Calculated properties

Hf3ZrC (Pm-3m) / r2SCAN (remark: doubtful) / average DOS within approximately ±0.2 eV of the Fermi level 1.248 states/eV per atom